Computed values

Q: What does LAK on r2SCAN geometries give for an In atom (bonded to 5 O at 2.04 to 2.22 Å) in amorphous InGaZnO4 of low density (4.75 g/cm³) (defect-free, quenched sample 5) (remark: such values missed their lab check, which had only other elements; a learned potential made the glass)?
A: The quadrupole coupling C_Q of ¹¹⁵In is 139 MHz.

Q: What does transition-state theory on optB88-vdW//r2SCAN+rVV10 give for HfCl4 adsorbed on a full inhibitor layer of tris(dimethylamino)(methyl)silane (bound by SiMe(NMe2)3 + H* → SiC5H15N2* + C2H7N; 1.4 per nm²) on OH-terminated amorphous SiO2 (4.1 OH nm⁻²) (slab cell with a surface area of 1.45 nm²) (remark: not checked against measurements; one patch of a glass that a learned potential made; the slab has a lower form; with estimated vibrations)?
A: The Arrhenius activation energy of molecular desorption (250 °C) is 0.86 eV, the log10 of the rate constant of molecular desorption in s⁻¹ (150 °C) is 7.0, the log10 of the rate constant of molecular desorption in s⁻¹ (250 °C) is 9.0 and the log10 of the rate constant of molecular desorption in s⁻¹ (350 °C) is 10.3.